First-principles data

formula; case; method; remark; E_seg relative to a substitutional site in bulk RuAl (negative if bound) [eV]
Co substituting for Ru at the Σ5 (310)[001] symmetric tilt grain boundary in RuAl with the CsCl structure; substituting on the most compressed Ru site, one solute atom per 0.84 nm²; r2SCAN; not checked against measurements; 0.03